Calculations on adsorbed Si* on the (110) facet of cubic Mo in Im-3m (unreconstructed stepped (5 4 -1) slab, [1-11]-oriented steps, terraces 11.5 Å wide, one Si adatom every 8.1 Å along the step, bound to 2 step-base, 1 terrace and 1 step-edge Mo atoms) with r2SCAN+rVV10 on rescaled PBEsol geometries (remark: not checked against measurements) yield a relative energy ΔE with respect to the most favorable terrace site of -0.79 eV.

With RPBE on rescaled PBEsol geometries, we obtain for adsorbed H* on the (110) facet of cubic AlNi in Pm-3m (unreconstructed vicinal (5 4 -1) surface, steps along [1-11], 10.5 Å terraces, one H per 9.9 Å of step, H at the step bonded to 1 step-edge Ni and 1 step-edge Al) (remark: not checked against measurements) a relative energy ΔE with respect to the most favorable terrace site of -0.13 eV.